Calculations on a Ga atom (bonded to 4 O; 2.98 Å from the defect) at an O vacancy (charge +2; the missing O was bonded to 1 In, 1 Ga and 1 Zn; nearest metals Ga at 2.1 Å, Zn at 2.1 Å, In at 2.5 Å, Ga at 3.0 Å and Zn at 3.4 Å) in amorphous InGaZnO4 with r2SCAN meta-GGA (remark: not checked against measurements; a learned potential made the glass; without the cell's charged background, about 0.2 eV higher per unit of positive charge; with the core hole its sign may differ) yield an initial-state Ga 1s binding-energy shift (relative to its element's mean in the defect-free film) of 0.11 eV and an initial-state Ga 1s binding-energy shift (relative to the same atom without the defect) of 0.02 eV.